First-principles data

HfZrN2O (space group #107) by GGA-PBEsol -> second-order elastic constant C33 273.0 GPa, second-order elastic constant C44 19.30 GPa, ν_VRH 0.383, polycrystalline P-wave velocity 5.985 km/s, aggregate shear-wave velocity V_S 2.608 km/s, Debye temperature (elastic) 338.9 K
YAsO3 (space group #160) by GGA-PBEsol -> double refraction (n_e − n_o) -0.088